## hexagonal gallium(III) sulfide, point defect Ti(Ga) (site 1 of 2), substitution level 1/12
r²SCAN results
net spin moment of the cell: 1 μB
largest spin moment on one atom: 0.800 μB

## tetragonal lanthanum vanadate in I4₁/amd, point defect Ta(La), substitution level 1/6
r²SCAN results
net spin moment of the cell: 2 μB
largest spin moment on one atom: 0.901 μB

## Cs2TlCl5 in I4mm, neutral Tl vacancy, 32-atom cell
r²SCAN results
net spin moment of the cell: 1 μB
largest spin moment on one atom: 0.325 μB

## alpha-PbO2-type tin dioxide, point defect Lu(Sn), substitution level 1/8
PBEsol+D3(BJ) results
net spin moment of the cell: 1 μB
largest spin moment on one atom: 0.157 μB

## tetragonal CrPt₆In in P4/mmm, point defect Cu(Cr), substitution level 1/4
r2SCAN+rVV10 results
remark: doubtful
net spin moment of the cell: 8.211 μB

## LiF2H in P63/mmc, neutral H interstitial, 32-atom cell
PBEsol results
net spin moment of the cell: 1 μB

## zinc metasilicate ilmenite, point defect In(Zn), substitution level 1/8
r2SCAN+D3(BJ)-ATM results
remark: doubtful
net spin moment of the cell: 0.481 μB
largest spin moment on one atom: 0.091 μB

## Fr2NaTlCl6 in Fm-3m, neutral Na-on-Tl antisite, 40-atom cell
PBEsol results
remark: doubtful: the cell's symmetry or starting geometry may have kept it from a lower structure
net spin moment of the cell: 2 μB
largest spin moment on one atom: 0.221 μB

## Mg3V2O8 in Cmce, Ga substituting for Mg (site 2 of 2), 1 in 6
r2SCAN+SOC results
net spin moment of the cell: 1 μB
largest spin moment on one atom: 0.440 μB
largest orbital moment on one atom, in size: 0.007 μB

## hexagonal FrScSe₂ in P6₃/mmc, point defect Bi(Se), substitution level 1/16
mTASK results
remark: doubtful: the moment doesn't fit the electron count, so bands are partly filled on this k-mesh
net spin moment of the cell: 0.778 μB
largest spin moment on one atom: 0.261 μB

## tetragonal barium zirconate in I4/mcm, point defect Au(Zr), substitution level 1/8
r²SCAN results
remark: doubtful
net spin moment of the cell: 0.111 μB
largest spin moment on one atom: 0.052 μB

## tetragonal K₂TeBr₄I₂ in I4/m, point defect Bi(Te), substitution level 1/4
MS2 results
remark: doubtful: the moment doesn't fit the electron count, so bands are partly filled on this k-mesh
net spin moment of the cell: 0.744 μB
largest spin moment on one atom: 0.098 μB

## Ba3SiO5 in I4/mcm, Ni substituting for Si, 1 in 4
r2SCAN+rVV10 results
net spin moment of the cell: 4 μB
largest spin moment on one atom: 1.977 μB

## cubic magnesium peroxide, point defect Te(Mg), substitution level 1/16
PBEsol results
net spin moment of the cell: 2 μB
largest spin moment on one atom: 0.152 μB

## tetragonal TiSn₂O₆ in P4₂/mnm, point defect F(O) (site 2 of 2), substitution level 1/24
r²SCAN results
net spin moment of the cell: 1 μB
largest spin moment on one atom: 0.230 μB

## trigonal AgTlGeF₆ in P312, point defect O(F), 16.7% O substitution
LDA results
net spin moment of the cell: 1 μB
largest spin moment on one atom: 0.420 μB

## wolframite-type nickel tungstate, point defect Au(Ni), substitution level 1/4
optPBE-vdW results
remark: not the ground state; doubtful: the moment doesn't fit the electron count, so bands are partly filled on this k-mesh
net spin moment of the cell: 1.817 μB
largest spin moment on one atom: 1.536 μB

## monoclinic NaFeSe₂O₈ in C2/m, point defect H(O) (site 3 of 3), substitution level 1/24
r2SCAN+rVV10 results
net spin moment of the cell: 14 μB
largest spin moment on one atom: 3.943 μB

## tetragonal magnesium tantalate in P4₂/mnm, point defect Ag(Mg), substitution level 1/4
r²SCAN results
net spin moment of the cell: 1 μB
largest spin moment on one atom: 0.518 μB

## nevskite (BiSe) in P-3m1, Nb substituting for Bi (site 1 of 3), 1 in 18
LDA results
remark: doubtful: the moment doesn't fit the electron count, so bands are partly filled on this k-mesh
net spin moment of the cell: 2.105 μB
largest spin moment on one atom: 1.358 μB

## PNF2 in Cmc21, Ge substituting for N, 1 in 8
vdW-DF-cx results
net spin moment of the cell: 1 μB
largest spin moment on one atom: 0.614 μB

## CdI2-type silicon disulfide, point defect Cu(Si), substitution level 1/9
LDA results
remark: doubtful
net spin moment of the cell: 0.002 μB
largest spin moment on one atom: 0.000 μB

## 4Hb-TaSe2 in P63/mmc, V substituting for Ta (site 2 of 2), 6.25% V
rVV10 results
remark: doubtful
net spin moment of the cell: 2.469 μB

## monoclinic MgGe₂O₅ in C2/c, point defect Sb(Ge) (4-fold site), substitution level 1/8
PBEsol results
net spin moment of the cell: 0.926 μB
largest spin moment on one atom: 0.162 μB

## ordered inverse spinel zinc orthotitanate, point defect Sn(Zn) (6-fold site), substitution level 1/8
AK13 results
net spin moment of the cell: 2 μB
largest spin moment on one atom: 0.875 μB

## orthorhombic ordered BaSe₀.₂₅Te₀.₇₅ in Cmmm, point defect P(Se), substitution level 1/4
PBEsol results
net spin moment of the cell: 1 μB
largest spin moment on one atom: 0.555 μB

## Ti3Cr2C2N3 in R-3m, neutral C vacancy, 40-atom cell
HSEsol results
net spin moment of the cell: 18.03 μB
largest spin moment on one atom: 2.491 μB

## trigonal Pb₂Bi₂S₃Po₂ in P3̄m1, neutral point defect Pb(S) (next to 3 Bi and 3 Pb), supercell of 36 atoms
rVV10 results
remark: doubtful: the moment doesn't fit the electron count, so bands are partly filled on this k-mesh
net spin moment of the cell: 0.710 μB
largest spin moment on one atom: 0.120 μB

## rhombohedral strontium nitride hydride in R3̄m, neutral point defect Cuᵢ, supercell of 28 atoms
PBEsol results
net spin moment of the cell: 1 μB
largest spin moment on one atom: 0.124 μB

## trigonal ordered W₀.₅Mo₀.₅S₁.₅Se₀.₅ in P3̄m1, point defect As(Se), substitution level 1/6
r2SCAN+D3(BJ) results
remark: doubtful
net spin moment of the cell: 0.343 μB
largest spin moment on one atom: 0.059 μB

## tetragonal Cs₂NaAuF₆ in I4/mmm, point defect O(F) (6-fold site), substitution level 1/18
r²SCAN results
net spin moment of the cell: 1 μB
largest spin moment on one atom: 0.675 μB

## cubic Ca₆HfS₈ in Fm3̄m, neutral point defect v(Ca), supercell of 30 atoms
LDA results
remark: doubtful
net spin moment of the cell: 0.184 μB
largest spin moment on one atom: 0.015 μB